Calculated properties

Crystal	System	Method	Remark	Result
*CH3CCH3 → *CH3CCH2 + *H over W(110)	-	harmonic transition-state theory on RPBE//rev-vdW-DF2	-	log10 of the forward rate coefficient in s⁻¹ at 200 °C 13.0; log10 of the forward rate coefficient in s⁻¹ at 300 °C 13.1; log10 of the forward rate coefficient in s⁻¹ at 400 °C 13.1; 300 °C reverse rate constant per site at unit coverages, log10(k/s⁻¹) 2.2
surface reaction CCHCHCCHO(ads) + O(ads) → CCHCHCCO(ads) + OH(ads) on Rh(211)	-	harmonic transition-state theory on RPBE//rev-vdW-DF2	-	log10 of the forward rate constant in s⁻¹ at 200 °C, per site at unit coverages -3.4; log10 of the forward rate constant in s⁻¹ at 300 °C, per site at unit coverages -0.5; log10 of the forward rate constant in s⁻¹ at 400 °C, per site at unit coverages 1.6; 300 °C reverse rate constant per site at unit coverages, log10(k/s⁻¹) -4.1
the reaction Ir(MeCp)(cod)* + O* → Ir(MeCp)* + cyclo[CH(O)CH2CH2CHCHCH2CH2CH]* on Ir(211)	cod: 1,5-cyclooctadiene	harmonic transition-state theory on r²SCAN+rVV10//rev-vdW-DF2	the same calculation in rev-vdW-DF2 missed its lab check on barriers; a much lower path may exist	log10 of the forward rate constant in s⁻¹ at 200 °C, per site at unit coverages -20.0; log10 of the forward rate constant in s⁻¹ at 300 °C, per site at unit coverages -13.9; log10 of the forward rate constant in s⁻¹ at 400 °C, per site at unit coverages -9.7; 300 °C reverse rate constant per site at unit coverages, log10(k/s⁻¹) -19.0
the reaction CH3CHCH* → CH3CCH* + H* on Hf/N-terminated HfN(100)	-	harmonic transition-state theory on RPBE//rev-vdW-DF2	the program warned about an electronic state	log10 of the forward rate coefficient in s⁻¹ at 200 °C 1.5; log10 of the forward rate coefficient in s⁻¹ at 300 °C 3.4; log10 of the forward rate coefficient in s⁻¹ at 400 °C 4.8; 300 °C reverse rate constant per site at unit coverages, log10(k/s⁻¹) 3.8
*RuH(PF3) → *Ru(PF3) + *H over Ru(0001)	-	harmonic transition-state theory on optB88-vdW//rev-vdW-DF2	the same calculation in rev-vdW-DF2 missed its lab check on barriers; a bond is so stretched that an adsorbate may be little more than its pieces; a ligand is bound by another atom than usual	log10 of the forward rate coefficient in s⁻¹ at 200 °C 11.3; log10 of the forward rate coefficient in s⁻¹ at 300 °C 11.6; log10 of the forward rate coefficient in s⁻¹ at 400 °C 11.8; 300 °C reverse rate constant per site at unit coverages, log10(k/s⁻¹) 10.2
the reaction Ir(cod)* → Ir(cyclo[CH2CH2CHCHCH2CHCHCH])* + H* on Al/Ir-terminated IrAl(110)	cod: 1,5-cyclooctadiene	harmonic transition-state theory on rev-vdW-DF2	this method missed its lab check on barriers	log10 of the forward rate coefficient in s⁻¹ at 200 °C 3.1; log10 of the forward rate coefficient in s⁻¹ at 300 °C 4.8; log10 of the forward rate coefficient in s⁻¹ at 400 °C 6.0; 300 °C reverse rate constant per site at unit coverages, log10(k/s⁻¹) 4.3
elementary step SiHF2* → SiF2* + H* at the Ni/Si-terminated (111) surface of NiSi	-	harmonic transition-state theory on r²SCAN+rVV10//rev-vdW-DF2	the same calculation in rev-vdW-DF2 missed its lab check on barriers	log10 of the forward rate coefficient in s⁻¹ at 200 °C 10.2; log10 of the forward rate coefficient in s⁻¹ at 300 °C 10.5; log10 of the forward rate coefficient in s⁻¹ at 400 °C 10.8; 300 °C reverse rate constant per site at unit coverages, log10(k/s⁻¹) 5.3
AlH2(CH3)(ads) → AlH(CH3)(ads) + H(ads) on Al-terminated θ-phase CuAl2(001)	-	harmonic transition-state theory on r²SCAN+rVV10//rev-vdW-DF2	the same calculation in rev-vdW-DF2 missed its lab check on barriers	log10 of the forward rate coefficient in s⁻¹ at 200 °C 7.9; log10 of the forward rate coefficient in s⁻¹ at 300 °C 8.9; log10 of the forward rate coefficient in s⁻¹ at 400 °C 9.5; 300 °C reverse rate constant per site at unit coverages, log10(k/s⁻¹) 11.7; log10 of the reactive uptake coefficient per gas-surface collision at T = 300 °C 0.0